- Sc5AlN6 (No. 157), same cell size and shape as Ga5AlN6: PBE min. optical phonon freq. at Γ (imag. as negative) 140.2 cm^-1, mean high-frequency relative permittivity 6.429, n_∞ (orientational average) 2.536, double refraction (n_e − n_o) 0.039